[transition-state theory on r²SCAN+rVV10 (no better than guessing on published processes)] bare Mo(110) versus chlorinated monoclinic HfO2(-111), with 2.3 terminal Cl and 6.9 bridging Cl per nm², initial uptake of MoO2Cl2 with no inhibitor, gas-phase precursor at a pressure of 10 Pa (remark: this method missed its lab check on sticking probabilities; first steps on ideal surfaces, not a film's selectivity; the limits are for a further step that takes 1 s or no time; this approach missed its lab check on selectivity; uptake on Mo(110) may be too high): lower limit of log10 of the uptake rate on Mo(110) over that on chlorinated HfO2 (250 °C) = 7.5, lower limit of log10 of the uptake rate on Mo(110) over that on chlorinated HfO2 (400 °C) = 6.9, lower limit of log10 of the uptake rate on Mo(110) over that on chlorinated HfO2 (550 °C) = 6.5, upper limit of log10 of the uptake rate on Mo(110) over that on chlorinated HfO2 (250 °C) = 14.1, upper limit of log10 of the uptake rate on Mo(110) over that on chlorinated HfO2 (400 °C) = 14.8, upper limit of log10 of the uptake rate on Mo(110) over that on chlorinated HfO2 (550 °C) = 15.2